Calculated properties

Task: estimate the GGA-PBE result for fluorite-type Al$_{2}$Cu.
Answer: lowest zone-centre optic mode frequency (negative when imaginary) 255.9 cm^-1

Q: What does GGA-PBE give for Li$_{6}$Hf$_{2}$O$_{7}$ (space group C2/c) (-1.5% (001) biaxial strain)?
A: The largest Li–ligand distance in the first coordination shell is 2.420 angstrom and the strain component in the direction normal to (001) is 0.792 %.

Task: estimate the WC result for copper(I) aluminate (space group R3m) (remark: doubtful: it includes the strain energy of another functional's geometry).
Answer: E$_{form}$ -1.66 eV per atom

Q: What does GGA-PBE give for Sr$_{3}$SnTi$_{2}$O$_{9}$ (space group P$\bar{3}$m1)?
A: The harmonic mean of the directional hole effective masses is 1.085 mₑ.